First-principles data

SnHfS2Se2 (space group P3m1) ((0001) plane strained biaxially by -1.2%) was studied in PBE0, where its calculated band gap equals 1.89 eV.
Within MACE-MPA-0 (machine-learned potential), PbIn2HgMg2 (space group Pm) ((010) plane strained biaxially by -2%) is found to have an energy relative to the unstrained cell of 1.895 meV/atom and a mean in-plane stress, positive in tension of -0.597 GPa.
Within LDA, TaHf4C2N3 (space group R-3m) (+2.4% biaxial strain in the (0001) plane) is found to have a volume of 11.6 Å³/atom.
Within PBEsol, InK3F6 (space group Fm-3m) is found to have a mean electron effective mass of 0.58 m_e.